First-principles data

Nb4MoSn2Si [I4/mcm], (110) surface by BEEF-vdW, on RPBE's structures → E_ads(H) from BEEF-vdW -0.89 eV
Zn3WN4 [Pmn2_1] by DFT-r2SCAN → mean surface energy of the equilibrium morphology 1.17 J/m², energy of formation of a 5 nm nanocrystal -0.295 eV/atom